Calculated properties

| Crystal | System | Functional | Remark | Energy separation from the monolayer WSe2 VBM up to the (+2/0) transition level [eV] |
|---|---|---|---|---|
| an O vacancy near the interface of amorphous Al2O3 on monolayer WSe2 | 2.5 Å into the amorphous Al2O3 from interface 2, at a site bonded to 3 Al | HISS | one site in one model; not converged with the cell's size; a lower structure may be missing; the same calculation in HSE06 missed its lab check | 0.58 |